Computed values

- low-cristobalite SiO2(101) (single-silanol coverage: 4.9 nm⁻²), band of the Si-O stretch of OH bonded to Si (mixed with the bend of OH bonded to Si; motion of the slab's own bonds; the higher in wavenumber of 2 such; one mode per cell) at the reacting site before the step Zr-O-H* + Hf(NMe2)4 → Zr-O-Hf(NMe2)3* + HNMe2 (earlier: ZrCl4 binds at O-H and loses Cl as HCl, then H2O replaces the grafted group's Cl with OH, releasing HCl (three times)), simulation cell of 1.6 nm²: r2SCAN+rVV10 average length of the stretching bonds 1.614 angstrom, interatomic force constant along the bond axis, from the Cartesian Hessian 28.0 eV/Å², relative contribution of the named vibration to the band 29 %